Simulation summary

- O vacancy next to 2 substitutional N on 2 neighboring O sites, near the interface of amorphous HfO₂ on amorphous InGa₃Zn₂O₈, in the amorphous HfO₂, 0.2 Å away from interface 1: DFT-HSE06 (remark: one site in one model; shallow levels aren't counted; includes a wider rearrangement of the stack; the defect moves or rebonds away from this site; a nearby site is lower; a lower state of another sort isn't counted) stable charge with the Fermi level at the VBM of amorphous InGa3Zn2O8 4 e, stable charge with the Fermi level at the CBM of amorphous InGa3Zn2O8 0.00 e
- O vacancy next to 2 substitutional N on 2 neighboring O sites, near the interface of amorphous Al₂O₃ on amorphous InGa₃Zn₂O₈, in the amorphous Al₂O₃, 0.7 Å away from interface 1: HISS (remark: one site in one model; shallow levels aren't counted; includes a wider rearrangement of the stack) stable charge with the Fermi level at the VBM of amorphous InGa3Zn2O8 4 e, stable charge with the Fermi level at the CBM of amorphous InGa3Zn2O8 0.00 e